Computed values

In6Ga2Se6TeS, sheet
functional: revTPSS
remark: doubtful: it includes the strain energy of another functional's geometry
mixing energy relative to isostructural In3GaSe3S and In3GaSe3Te sheets: -0.969 meV per atom